Computed values

## zircon-type LuVO4 (I41/amd), Ag substituting for V, 16.7% Ag
HSE06 results
computed largest E_g near the Fermi energy: 2.327 eV
computed HOMO-LUMO gap: 1.682 eV
experiment: undoped LuVO4 (I41/amd): band gap 3.8 eV (single crystal)

## Pb2Ti3O8 (P-1)
M06-SX results
computed largest E_g near the Fermi energy: 3.559 eV
computed HOMO-LUMO gap: 3.559 eV

## ordered Mg0.25Cd0.75S0.375Se0.625 (Cm), substitutional Au on the Mg site (site 1 of 2), 1 in every 4 substituted
r2SCAN results
remark: doubtful: the moment doesn't fit the electron count, so bands are partly filled on this k-mesh
computed largest E_g near the Fermi energy: 1.052 eV
computed HOMO-LUMO gap: 0.000 eV

## kesterite-type Cu2ZnSnSe4, substitutional Hf on the Sn site, 1 in every 4 substituted
r2SCAN results
computed largest E_g near the Fermi energy: 0.366 eV
computed HOMO-LUMO gap: 0.366 eV
experiment: undoped Cu2ZnSnSe4 (tetragonal, I-4): band gap 1.0 eV

## ordered Sr0.75Ca0.25HfO3 (Pm)
vdW-DF-cx results
computed largest E_g near the Fermi energy: 4.213 eV
computed HOMO-LUMO gap: 4.213 eV

## NiRe2O8 (P-3m1), substitutional W on the Re site, 1 in every 6 substituted
DD-RSH-CAM results
computed largest E_g near the Fermi energy: 3.770 eV
computed HOMO-LUMO gap: 2.746 eV
total spin magnetic moment of the cell: 7 Bohr magnetons
maximum local spin moment: 1.860 Bohr magnetons

## CuC2N3 (Cmcm)
r2SCAN+rVV10 results
computed largest E_g near the Fermi energy: 2.287 eV
computed HOMO-LUMO gap: 2.287 eV

## Ga4Al3Sb7 (R3), neutral missing Ga atom (site 1 of 2), simulation box of 28 atoms
PBEsol results
computed largest E_g near the Fermi energy: 0.475 eV
computed HOMO-LUMO gap: 0.000 eV